Calculated properties

r2SCAN gives the (Si_La–H_i) defect complex in A-type La2O3 (charge -2, C1 symmetry, local vibrational mode: the highest of 5) (remark: the structure may be metastable in r2SCAN) a change in harmonic wavenumber upon deuteration at the defect's H site of -307.8 1/cm and a harmonic isotopic frequency ratio ω_H/ωD (D substituted for the H atom of the defect) of 1.390. r2SCAN predicts that interstitial N next to interstitial N in wurtzite GaN in P63mc (charge 0, C1 symmetry, local vibrational mode: the 2nd highest of 7 found about its light atoms, mainly a stretch of N-N) has a harmonic wavenumber shift Δν for double ¹⁵N-for-¹⁴N substitution of the defect's two nitrogen atoms of -21.6 1/cm and a ¹⁴N → ¹⁵N isotope shift of the harmonic frequency for an N atom 1.36 Å from the defect N atom of -16.1 1/cm. r2SCAN gives Mg on Si's site next to vanadium (V, which isn't a vacancy) on Si's site in 4H-SiC in P63mc (4H polytype, charge -2, C1 symmetry, local vibrational mode: the 4th highest of 4, mostly of atoms other than the defect's Mg, in a phonon gap) (remark: its lab check passed, but had no case like this) a ²⁴Mg → ²⁶Mg isotope shift of the harmonic frequency (defect Mg atom substituted) of -1.3 1/cm and a harmonic wavenumber shift on replacing ¹²C with ¹³C at a neighboring site 2.10 Å from the defect Mg atom of -15.1 1/cm.